According to MACE-MPA-0 (machine-learned potential), Pb2TiTaO6 (I4/m) (remark: without LO-TO splitting) has a top optical phonon of 637 cm⁻¹.
At the PET-OMat-S (machine-learned potential) level, TaSiGe2 (P-4m2) (remark: doubtful: it relaxed to a cell whose proportions differ from the given one's by over 8%; without LO-TO splitting) shows a top optical phonon of 325 cm⁻¹.
At the PET-OMat-S (machine-learned potential) level, Sn3S2Se (I4/mmm) (on the lattice of Pb3S2Se) (remark: without LO-TO splitting) shows a top optical phonon of 153 cm⁻¹.
According to SevenNet-0 (machine-learned potential), K2TiWO6 (P4/mmm) (remark: without LO-TO splitting) has a top optical phonon of 786 cm⁻¹.
According to LDA, rutile TiO2 (P42/mnm) (+3% biaxial strain in the (110) plane) (remark: without LO-TO splitting) has a top optical phonon of 775 cm⁻¹. In experiments on unstrained TiO2 (rutile, P42/mnm), the highest zone-centre phonon is 826 cm⁻¹ (B2g, highest Raman-active mode).
At the MACE-MPA-0 (machine-learned potential) level, Mg6GeZnSe8 (C2/m) (remark: without LO-TO splitting) shows a top optical phonon of 285 cm⁻¹.
At the PBEsol level, quaternary Heusler RuFeCoSi (remark: without LO-TO splitting) shows a top optical phonon of 314 cm⁻¹.
According to optB86b-vdW, C1 Re3 Sn1 (Pm-3m) (remark: without LO-TO splitting) has a top optical phonon of 612 cm⁻¹.
At the MACE-MPA-0 (machine-learned potential) level, Al1 Ga1 P1 Sb1 (P3m1) (+1.12% [1-100]/[0001] shear strain) (remark: without LO-TO splitting) shows a top optical phonon of 407 cm⁻¹.
According to PBE, Mg1 Se2 Zn1 (R-3m) (uniaxial [0001] strain of -2%) (remark: without LO-TO splitting) has a top optical phonon of 263 cm⁻¹.
According to PET-OMat-S (machine-learned potential), NbPt2Ti3 (Pmc21) (remark: without LO-TO splitting) has a top optical phonon of 284 cm⁻¹.
At the PBEsol level, F3 Li2 Na1 (Immm) (external pressure of 1.5 GPa) (remark: without LO-TO splitting) shows a top optical phonon of 443 cm⁻¹.
At the PBEsol level, WRuSi (P-62m) (remark: without LO-TO splitting) shows a top optical phonon of 450 cm⁻¹.
According to PBE, K1 Nb1 Se3 (R3m) (remark: without LO-TO splitting) has a top optical phonon of 253 cm⁻¹.
According to SevenNet-l3i5 (machine-learned potential), Ca1 Cu1 Hf1 O4 (I4mm) (remark: without LO-TO splitting) has a top optical phonon of 674 cm⁻¹.
At the MACE-MPA-0 (machine-learned potential) level, O2 Se1 Zn3 (Imm2) (remark: without LO-TO splitting) shows a top optical phonon of 425 cm⁻¹.
According to PBE, Ba2 O6 Sn1 Zr1 (P4/mmm) (remark: without LO-TO splitting) has a top optical phonon of 678 cm⁻¹.
At the PBE+D3(BJ) level, SnPt2S6 (P-31m) (remark: without LO-TO splitting) shows a top optical phonon of 333 cm⁻¹.
At the PBE+D3(BJ) level, 1T-SnSe2 (P-3m1) (-1.5% uniaxial strain along [1-100]) (remark: without LO-TO splitting) shows a top optical phonon of 244 cm⁻¹.
According to SevenNet-0 (machine-learned potential), half-Heusler ScPtSb (remark: without LO-TO splitting) has a top optical phonon of 164 cm⁻¹.
According to MACE-MPA-0 (machine-learned potential), Ge1 Se4 Sn1 (Cmmm) (remark: without LO-TO splitting) has a top optical phonon of 161 cm⁻¹.
At the PET-OMAD-S (machine-learned potential) level, Ge1 Pb3 (P2/m) (remark: without LO-TO splitting) shows a top optical phonon of 161 cm⁻¹.
At the PET-OMAD-S (machine-learned potential) level, fluorite-type CoSi2 (Fm-3m) (-0.75% (001) biaxial strain) (remark: without LO-TO splitting) shows a top optical phonon of 345 cm⁻¹.
At the r²SCAN level, SnSi7 (Amm2) (remark: without LO-TO splitting) shows a top optical phonon of 495 cm⁻¹.